crystal, space group, case, theory, result
WO3, P21/c, Ir on W's site, DD-RSH-CAM, "distance from the Ir atom to its nearest neighbour, O (charge +2) 1.75 Å; displacement of the Ir atom from the lattice site (charge +2) 0.22 Å; distance from the Ir atom to its nearest neighbour, O (charge +1) 1.75 Å; displacement of the Ir atom from the lattice site (charge +1) 0.21 Å; distance from the Ir atom to its nearest neighbour, O (charge 0) 1.77 Å; displacement of the Ir atom from the lattice site (charge 0) 0.20 Å"
corundum-type gallium(III) oxide, -, Ir_Ga, HSE, "distance from the Ir atom to its nearest neighbour, O (charge +3) 1.87 Å; displacement of the Ir atom from the lattice site (charge +3) 0.15 Å; distance from the Ir atom to its nearest neighbour, O (charge +2) 1.86 Å; displacement of the Ir atom from the lattice site (charge +2) 0.15 Å; distance from the Ir atom to its nearest neighbour, O (charge +1) 1.97 Å; displacement of the Ir atom from the lattice site (charge +1) 0.13 Å"